| Compound | Space group | System | Theory | Result |
|---|---|---|---|---|
| tetragonal InHf5 | P4/mmm, No. 123 | Zr incorporated on the Hf sublattice (site 3 of 3), substituted fraction x = 1/20 | r2SCAN+SOC | near-Fermi-level density of states (DOS, window half-width ≈ 0.4 eV) 1.001 states/eV per atom |
| rhombohedral IrSr3LiO6 | R-3c, No. 167 | Ru incorporated on the Ir sublattice, substituted fraction x = 1/4 | LDA | near-Fermi-level density of states (DOS, window half-width ≈ 0.4 eV) 0.550 states/eV per atom; DOS spin polarization near EF -11.05 %; total spin moment per cell 3.033 μB; largest atomic spin magnetic moment 0.787 μB |